Q: What does r2SCAN give for Sr2IrPtZn6 (#225)?
A: The D(E_F) is 0.19 per eV per atom.